DFT results

compound & space group & system & theory & Q_Bader(Pt), q = +6 [e] & Q_Bader(Pt), q = +5 [e] & Q_Bader(Pt), q = +4 [e] & Q_Bader(Pt), q = +3 [e] & Q_Bader(Pt), q = +1 [e] & Q_Bader(Pt), q = -1 [e] \\
\hline
ferroelectric lithium tantalate & R3c, #161 & Pt incorporated on the Li sublattice (Pt_{Li}) & DFT-r2SCAN & 2.00 & 1.91 & 1.79 & 1.60 & 0.89 & 0.13 \\